[PBEsol on HSE06 geometries] monoclinic HfO2 (space group P21/c), Ba on Hf's site next to Nb on Hf's site, charge 0, spin 1/2, about C1 symmetry, nucleus: Nb with 7 O at 1.82 to 2.28 Å, part of the defect, 4.68 Å from the atom with the most spin (remark: this charge is never the stable one): Voronoi spin population of the atom = 0.000 electrons